Computed values

We ran r2SCAN+D3(BJ) on Zn2ZrO4 in #74 and found that its calculated band gap is 2.77 eV.